Computed values

| compound | case | theory | maximum Ir–C bond distance in the adsorbate [Å] | largest C-C bond length inside the adsorbate [Å] |
|---|---|---|---|---|
| Ir(MeCp)(chd) adsorbed on Ir(111) precovered with 1.2 (MeCp) per nm² | 1.61 nm² cell, chd: 1,3-cyclohexadiene | rev-vdW-DF2 | 2.27 | 1.54 |